DFT results

Q: What does r²SCAN give for KNaReH9 (space group Pnma)?
A: The clamped-ion dielectric permittivity ε(∞) is 2.87, the ionic dielectric constant is 4.02, the n is 1.70, the refractive index anisotropy (Δn) is 0.009, the below-gap reflectance is 0.067 and the electronic polarizability αe is 11.4 Å³ per formula unit.

Task: estimate the HSE06 result for Li2C2 (space group Immm).
Answer: clamped-ion dielectric permittivity ε(∞) 3.08, n 1.76, refractive index anisotropy (Δn) 0.212, below-gap reflectance 0.075 and electronic polarizability αe 4.56 Å³ per formula unit

Task: estimate the HSE06 result for Sn3MnSr4O12 (space group Im-3m).
Answer: clamped-ion dielectric permittivity ε(∞) 4.30, n 2.07, refractive index anisotropy (Δn) 0.000, below-gap reflectance 0.122 and electronic polarizability αe 32.0 Å³ per formula unit

Task: estimate the r²SCAN+U and HSE06 result for CaZnFe(AsO4)2(O2) (space group P-1).
Answer: clamped-ion dielectric permittivity ε(∞) 3.49, ionic dielectric constant 9.91, n 1.87, refractive index anisotropy (Δn) 0.198, below-gap reflectance 0.092 and electronic polarizability αe 19.9 Å³ per formula unit

Task: estimate the HSE06 result for BiAgOSe (space group P4/nmm).
Answer: clamped-ion dielectric permittivity ε(∞) 10.3, n 3.21, refractive index anisotropy (Δn) 0.160, below-gap reflectance 0.275 and electronic polarizability αe 13.8 Å³ per formula unit

Q: What does HSE06 give for VCaSi2O6 (space group C2/c)?
A: The clamped-ion dielectric permittivity ε(∞) is 3.07, the n is 1.75, the refractive index anisotropy (Δn) is 0.044, the below-gap reflectance is 0.075 and the electronic polarizability αe is 11.0 Å³ per formula unit.

Task: estimate the HSE06 result for MoMgCa2O6 (space group P2_1/c).
Answer: clamped-ion dielectric permittivity ε(∞) 4.20, n 2.05, refractive index anisotropy (Δn) 0.031, below-gap reflectance 0.119 and electronic polarizability αe 14.2 Å³ per formula unit

Task: estimate the r²SCAN result for melilite-type ZnCa2Si2O7.
Answer: clamped-ion dielectric permittivity ε(∞) 2.88, ionic dielectric constant 7.93, n 1.70, refractive index anisotropy (Δn) 0.010, below-gap reflectance 0.067 and electronic polarizability αe 14.0 Å³ per formula unit
Measurements on ZnCa2Si2O7 (P-421m) find a refractive index of 1.669 (hardystonite, at 589 nm, in the basal plane).